Computed values

r2SCAN meta-GGA gives Ru2VGe [Fm-3m] a Bader volume averaged over Ru sites of 16.0 Å3, a Bader volume averaged over V sites of 9.0 Å3 and a Bader volume averaged over Ge sites of 12.5 Å3.
r2SCAN meta-GGA predicts that ZrK2O3 [Pnma] has a Bader volume averaged over K sites of 20.0 Å3, a Bader volume averaged over Zr sites of 11.8 Å3 and a Bader volume averaged over O sites of 18.4 Å3.